Calculated properties

## Na4BrCl3 in Pm-3m
PET-OMAD-S (machine-learned potential) results
mixing energy relative to NaCl and NaBr in the Fm-3m structure: 8.963 meV/atom